Task: estimate the rev-vdW-DF2 result for the band of the O-H stretch of hydrogen-bonded OH bonded to Al and Si (one mode per cell) at the reacting site after the step O-SiMe3* + AlCl3 → O-AlCl2* + SiMe3Cl (earlier: SiMe3(NMe2) binds at O-H and loses NMe2 as HNMe2) on α-cristobalite SiO2(101) with 4.9 single silanols per nm² (1.6 nm² cell) (remark: not checked against measurements; the product may have lower forms).
Answer: IR intensity per cell with the field normal to the surface 0.1 km/mol

Q: What does r2SCAN+rVV10 give for the band of the bend of CH bonded to two C and Si (mixed with the C-C stretch of CH bonded to two C; the 2nd highest in wavenumber of 3 such; one mode per cell) at the reacting site after the step Si-H* + CoCp2 → Si-C5H5* + CoH(C5H5) on (2×1)-reconstructed Si(100) surface with each dimer atom capped by a single H (cell area 1.2 nm²) (remark: not checked against measurements; the product may have lower forms)?
A: The IR intensity per cell with the field normal to the surface is 0.8 km/mol.